| Crystal | Case | Theory | Remark | Segregation energy from a substitutional site in bulk NiSi (negative if bound) [eV] |
|---|---|---|---|---|
| Zn on the Si site at the (011) twin boundary in MnP-type NiSi | solute on the Si site 2.0 Å away from the interface plane, boundary area of 0.66 nm² per solute atom | r²SCAN | not checked against measurements | 0.11 |